Calculated properties

the reaction Ir(EtCp)(chd)(g) + 9/2 CH3CH2OH(g) → Ir(s) + 9/2 CH3CHO(g) + 13/2 C2H4(g), chd: 1,3-cyclohexadiene / rev-vdW-DF2 (remark: this method missed its lab check, putting depositions too far uphill) / electronic reaction energy 5.08 eV / reaction free energy with each gas at 1 bar (200 °C) -0.34 eV / reaction free energy with each gas at 1 bar (300 °C) -1.30 eV / reaction free energy with each gas at 1 bar (400 °C) -2.26 eV
dissociative electron ionisation of an isolated WO2Br2 molecule into WO2Br⁺, atomic bromine and 2 outgoing electrons / ωB97M-V//ωB97X-D3(BJ) (remark: not checked against measurements) / thermochemical threshold energy at 0 K 13.27 eV
hydroxylated (101) surface of α-cristobalite SiO2, 4.9 OH nm⁻², all single silanols, reaction O-H* + Ta(NMe2)5 → O-Ta(NMe2)4* + HNMe2 (first ligand exchange), periodic surface cell, 1.63 nm² / rev-vdW-DF2//r2SCAN+rVV10 (remark: not checked against measurements) / adsorption energy before reaction (negative if bound) -0.79 eV / reaction energy (from the separated reactants to the separated products) -1.02 eV / reaction energy (from the separated reactants to the separated products, at the best site found) -1.42 eV / reaction energy (from the separated reactants to the adsorbed products, before desorption) -1.64 eV / desorption energy of the gaseous product 0.62 eV
hydrogenated amorphous silicon carbonitride (SiCN:H) with 39% H (modelled as Si36N22C28H54), reaction Si-H + H2 → Si-H + H2 of one molecule with one Si-H bond, at one 1.48 Å bond picked for a low transition state, with the attacked Si bonded to 1 H and 3 C, and the leaving H to 1 Si / PBE0-D3(BJ) on r2SCAN+rVV10 geometries (remark: not checked against measurements; the glass is a bond-switching model) / energy of the molecule beside the bond before it reacts (relative to the free gas and the empty glass) 0.14 eV
the gas-phase dissociation ReO3F → ReO3 + F / PBE0-D3(BJ)//ωB97X-D3(BJ) (remark: not checked against measurements) / bond dissociation energy at 0 K 5.38 eV
amorphous In-Ga-Zn-O (In:Ga:Zn = 2:1:3), O atom (bonded to 2 In and 2 Zn; 3.01 Å from the defect) at an O vacancy holding one H (charge -1; as H on metal; the missing O was bonded to 2 In and 2 Zn; nearest metals Zn at 1.9 Å, In at 1.9 Å, Zn at 2.3 Å, In at 2.6 Å and Zn at 3.7 Å) / r²SCAN (remark: such values missed their lab check; a learned potential made the glass; it may ionize in a larger cell; metals trap two of the electrons, and in HSE06 such forms are almost never as stable as charge +1; the sign means little, as η is near 1) / quadrupole coupling C_Q of ¹⁷O -2.24 MHz / field-gradient asymmetry η 0.91
electron-impact ion-pair formation from gas-phase PbOCl giving PbCl⁺ and O⁻ / ωB97M-V//ωB97X-D3(BJ) (remark: not checked against measurements) / thermochemical threshold energy at 0 K 8.59 eV
Cu3Au-type SnPt3, crystal structure from r2SCAN / r²SCAN (remark: the lattice has imaginary phonons at 295 K in one or more functionals) / product ρλ of resistivity and mean free path (constant mean free path) 31.9 ×10⁻¹⁶ Ω m²
one oxygen atom introduced into the amorphous TaC structure, in one cell, at the highest saddle of the easiest endless path, with nearby atoms Ta 1.89, Ta 2.03, C 2.30 Å away / r²SCAN (remark: a learned potential made the glass; no mode is imaginary here, as the unstable one also moves the host) / vibrational frequency of O in the fixed host (lowest of three modes) 169 cm⁻¹ / vibrational frequency of O in the fixed host (middle of three modes) 404 cm⁻¹ / vibrational frequency of O in the fixed host (highest of three modes) 701 cm⁻¹
rupture of the silicon–silicon bond in a Si(OH)3-SiH3 cluster representing silicon by two molecules of HF in aqueous medium, 3 extra explicit H2O, [preassociated etchant] = 1 M, associative mechanism / ωB97M-V/SMD//B3LYP-D4 (remark: this method missed its lab check) / electronic energy of the reactant complex relative to the separated reactants -40.8 kJ/mol / electronic energy of the first transition state relative to the separated reactants (Si-F forms) -11.4 kJ/mol / electronic energy of the intermediate relative to the separated reactants (adduct) -36.8 kJ/mol / electronic energy of the second transition state relative to the separated reactants (Si-Si breaks and H transfer) 26.7 kJ/mol / electronic energy of the product complex relative to the separated reactants -165.3 kJ/mol
amorphous Al2O3 with 7.2 F/nm², ligand transfer F* + SiCl4 → Cl* + SiFCl3, which hands Cl to a top Al atom (originally bonded to 2 O and 2 F), 1.11 nm^2 surface supercell / RPBE//r2SCAN+rVV10 (remark: r2SCAN+rVV10 missed its lab check on barriers; one patch of a glass that a learned potential made; the surface is metastable, as it has a lower form) / activation barrier (from the adsorbed state) 0.67 eV / transition-state energy (relative to the separated reactants) 0.88 eV / reverse barrier (from the adsorbed products) 0.74 eV / overall barrier (largest rise from any state to a later one, desorption included) 0.88 eV
pair of neutral As and Ba atoms in vacuum, most stable electronic state found within the spin-unrestricted approach / scalar-relativistic MP2 (remark: unlike r2SCAN's) / net number of unpaired spins (0.7 Å apart) 1